{"compound": "Y₄ZnGa₃", "space_group": "P4/mmm, no. 123", "method": "r2SCAN", "reflectance at 450 nm [%]": 60, "reflectance at 550 nm [%]": 60, "reflectance at 633 nm [%]": 60, "reflectance at 650 nm [%]": 60}
{"compound": "Ni2IrPd", "space_group": "P4/mmm", "method": "r2SCAN", "reflectance at 450 nm [%]": 72, "reflectance at 550 nm [%]": 76, "reflectance at 633 nm [%]": 77, "reflectance at 650 nm [%]": 77}
{"compound": "LaAg₂Bi₂", "space_group": "Cmcm, no. 63", "method": "r2SCAN+rVV10", "reflectance at 450 nm [%]": 53, "reflectance at 550 nm [%]": 50, "reflectance at 633 nm [%]": 49, "reflectance at 650 nm [%]": 50}
{"compound": "RbAu₅", "space_group": "P6/mmm, no. 191", "method": "r2SCAN", "reflectance at 450 nm [%]": 47, "reflectance at 550 nm [%]": 55, "reflectance at 633 nm [%]": 47, "reflectance at 650 nm [%]": 45}
{"compound": "Sn₄Se₃S₂", "space_group": "C2/m, no. 12", "method": "r2SCAN+rVV10", "reflectance at 450 nm [%]": 51, "reflectance at 550 nm [%]": 45, "reflectance at 633 nm [%]": 39, "reflectance at 650 nm [%]": 38}
{"compound": "Ca₂Pd₂As", "space_group": "Immm, no. 71", "method": "r2SCAN", "reflectance at 450 nm [%]": 41, "reflectance at 550 nm [%]": 51, "reflectance at 633 nm [%]": 52, "reflectance at 650 nm [%]": 51}
{"compound": "ScCuAs₂", "space_group": "P4/nmm, no. 129", "method": "r2SCAN", "reflectance at 450 nm [%]": 50, "reflectance at 550 nm [%]": 49, "reflectance at 633 nm [%]": 53, "reflectance at 650 nm [%]": 53}
{"compound": "SmRuAsO", "space_group": "P4/nmm", "method": "r2SCAN", "reflectance at 450 nm [%]": 38, "reflectance at 550 nm [%]": 46, "reflectance at 633 nm [%]": 44, "reflectance at 650 nm [%]": 44}
{"compound": "Pd₄PtBi₂", "space_group": "C2/m, no. 12", "method": "r2SCAN", "reflectance at 450 nm [%]": 56, "reflectance at 550 nm [%]": 59, "reflectance at 633 nm [%]": 60, "reflectance at 650 nm [%]": 61}
{"compound": "Ag₃Au₇Zn₂", "space_group": "P2/m, no. 10", "method": "r2SCAN", "reflectance at 450 nm [%]": 58, "reflectance at 550 nm [%]": 75, "reflectance at 633 nm [%]": 83, "reflectance at 650 nm [%]": 84}
{"compound": "NiIr₃Sb₈", "space_group": "P2/m, no. 10", "method": "r2SCAN", "reflectance at 450 nm [%]": 48, "reflectance at 550 nm [%]": 45, "reflectance at 633 nm [%]": 44, "reflectance at 650 nm [%]": 44}
{"compound": "Zr₃Co₂Au₃", "space_group": "P6̄2m, no. 189", "method": "r2SCAN", "reflectance at 450 nm [%]": 53, "reflectance at 550 nm [%]": 50, "reflectance at 633 nm [%]": 56, "reflectance at 650 nm [%]": 58}
{"compound": "HfZrMnRh", "space_group": "P4mm, no. 99", "method": "r2SCAN", "reflectance at 450 nm [%]": 55, "reflectance at 550 nm [%]": 50, "reflectance at 633 nm [%]": 51, "reflectance at 650 nm [%]": 52}
{"compound": "ordered SrPd₂Sn₀.₅Ge₁.₅", "space_group": "P4̄m2, no. 115", "method": "r2SCAN", "reflectance at 450 nm [%]": 47, "reflectance at 550 nm [%]": 67, "reflectance at 633 nm [%]": 70, "reflectance at 650 nm [%]": 71}
{"compound": "TiNi₄Al₃", "space_group": "P4/mmm, no. 123", "method": "r2SCAN", "reflectance at 450 nm [%]": 52, "reflectance at 550 nm [%]": 48, "reflectance at 633 nm [%]": 46, "reflectance at 650 nm [%]": 45}
{"compound": "CaNi₂GeP", "space_group": "I4mm, no. 107", "method": "r2SCAN", "reflectance at 450 nm [%]": 41, "reflectance at 550 nm [%]": 37, "reflectance at 633 nm [%]": 36, "reflectance at 650 nm [%]": 36}
{"compound": "HfNiPdAl", "space_group": "P6₃mc, no. 186", "method": "r2SCAN", "reflectance at 450 nm [%]": 46, "reflectance at 550 nm [%]": 40, "reflectance at 633 nm [%]": 37, "reflectance at 650 nm [%]": 39}
{"compound": "ZrNi5Al2", "space_group": "I4/mmm", "method": "r2SCAN", "reflectance at 450 nm [%]": 55, "reflectance at 550 nm [%]": 61, "reflectance at 633 nm [%]": 60, "reflectance at 650 nm [%]": 59}
{"compound": "Mg₂HfIn₃", "space_group": "Cmmm, no. 65", "method": "r2SCAN", "reflectance at 450 nm [%]": 63, "reflectance at 550 nm [%]": 61, "reflectance at 633 nm [%]": 63, "reflectance at 650 nm [%]": 63}
{"compound": "Sc₂Ir₅InSi₂", "space_group": "P4/mbm, no. 127", "method": "r2SCAN", "reflectance at 450 nm [%]": 45, "reflectance at 550 nm [%]": 52, "reflectance at 633 nm [%]": 56, "reflectance at 650 nm [%]": 56}
{"compound": "Ti₃GeO", "space_group": "Cmcm, no. 63", "method": "r2SCAN", "reflectance at 450 nm [%]": 48, "reflectance at 550 nm [%]": 55, "reflectance at 633 nm [%]": 55, "reflectance at 650 nm [%]": 56}
{"compound": "Mg₂PdPt", "space_group": "Cmmm, no. 65", "method": "r2SCAN", "reflectance at 450 nm [%]": 60, "reflectance at 550 nm [%]": 61, "reflectance at 633 nm [%]": 67, "reflectance at 650 nm [%]": 68}
{"compound": "Y₃MgC", "space_group": "Pm3̄m, no. 221", "method": "r2SCAN", "reflectance at 450 nm [%]": 49, "reflectance at 550 nm [%]": 46, "reflectance at 633 nm [%]": 42, "reflectance at 650 nm [%]": 41}
{"compound": "AuIn₂Ga₂", "space_group": "P4/mbm, no. 127", "method": "r2SCAN", "reflectance at 450 nm [%]": 82, "reflectance at 550 nm [%]": 82, "reflectance at 633 nm [%]": 81, "reflectance at 650 nm [%]": 81}
{"compound": "Ba2C2At", "space_group": "C2/c", "method": "r2SCAN+rVV10", "reflectance at 450 nm [%]": 8, "reflectance at 550 nm [%]": 9, "reflectance at 633 nm [%]": 15, "reflectance at 650 nm [%]": 17}
{"compound": "BaMg3Au2", "space_group": "P6/mmm", "method": "r2SCAN", "reflectance at 450 nm [%]": 68, "reflectance at 550 nm [%]": 74, "reflectance at 633 nm [%]": 78, "reflectance at 650 nm [%]": 79}
{"compound": "LaS", "space_group": "P63/mmc", "method": "r2SCAN+rVV10", "reflectance at 450 nm [%]": 15, "reflectance at 550 nm [%]": 29, "reflectance at 633 nm [%]": 47, "reflectance at 650 nm [%]": 49}
{"compound": "Sr3Ca4Sn3N2", "space_group": "Cmmm", "method": "r2SCAN", "reflectance at 450 nm [%]": 36, "reflectance at 550 nm [%]": 37, "reflectance at 633 nm [%]": 37, "reflectance at 650 nm [%]": 37}
{"compound": "LaPd4In3", "space_group": "R-3m", "method": "r2SCAN", "reflectance at 450 nm [%]": 39, "reflectance at 550 nm [%]": 51, "reflectance at 633 nm [%]": 68, "reflectance at 650 nm [%]": 69}
{"compound": "SrNb₇O₉", "space_group": "P4/mmm, no. 123", "method": "r2SCAN", "reflectance at 450 nm [%]": 41, "reflectance at 550 nm [%]": 47, "reflectance at 633 nm [%]": 45, "reflectance at 650 nm [%]": 46}
{"compound": "CrAl₄", "space_group": "I4/m, no. 87", "method": "r2SCAN", "reflectance at 450 nm [%]": 63, "reflectance at 550 nm [%]": 62, "reflectance at 633 nm [%]": 64, "reflectance at 650 nm [%]": 64}
{"compound": "Cu₂MnAl Heusler alloy", "space_group": "Fm3̄m, no. 225", "method": "r2SCAN", "reflectance at 450 nm [%]": 29, "reflectance at 550 nm [%]": 47, "reflectance at 633 nm [%]": 70, "reflectance at 650 nm [%]": 72}